First-principles data

MoRh$_{6}$Sn [P4/mmm] | r²SCAN | phonon-induced electrical resistivity parallel to the basal plane at 300 K 16.08 μΩ cm | phonon resistivity ρ$_{ph}$ parallel to c at T = 300 K 19.68 μΩ cm | total EPC strength λ 0.363 | mean free path l$_{e}$ of conduction electrons at 300 K 6.352 nm
SrLu2S2H4 [I4/mmm], +1% uniaxial strain along [100], other dimensions held | CHGNet 0.3.0 (machine-learned potential) (remark: without LO-TO splitting) | highest Γ-point phonon frequency 1075 1/cm
Zr2Se [P63/mmc] | HSE (remark: without LO-TO splitting) | highest Γ-point phonon frequency 252 1/cm
SrH$_{2}$CdO$_{2}$Cl$_{2}$ [P3m1] | GGA-PBEsol | volume 16.2 Å3/atom
ZrPd$_{2}$Ga [Fm$\bar{3}$m] | revTPSS | heat of formation -0.76 eV atom⁻¹
ScGa$_{2}$ [Cmcm] | r²SCAN | lowest zone-centre optic mode frequency (negative when imaginary) 42.99 1/cm
Ca$_{3}$MgRh$_{4}$N$_{4}$ [I4/mmm] | SevenNet-l3i5 (machine-learned potential) | polycrystalline shear modulus in the Voigt-Reuss-Hill approximation 40.39 GPa | E$_{Hill}$ 106.1 GPa | ω$_{max}$(Γ) of the simulation cell 577.1 1/cm | energy of mixing ΔE$_{mix}$ (reference states: CaRhN and MgRhN, both in space group P4/mmm) 43.12 meV atom⁻¹ | VRH Poisson's ratio 0.314
Rh5Sb3 [Cmmm] | r²SCAN | volume 16.4 Å3/atom